Computed values

When NaSbSe2 in R-3m is calculated with r2SCAN+rVV10, the density is 4.95 g/cm³, the energy above competing phases is 24 meV/atom and the cohesive energy is 3.06 eV/atom. Measurements on NaSbSe2 (β, NaCl type, high-temperature modification, Fm-3m) find a density of 4.68 g/cm³ (directly measured, not X-ray density).
We ran r2SCAN+rVV10 on AlGeSb in P-3m1 and found that its density is 4.46 g/cm³, its energy above competing phases is 155 meV/atom, its cohesive energy is 3.54 eV/atom and its states at Fermi level is 0.05 per eV per atom.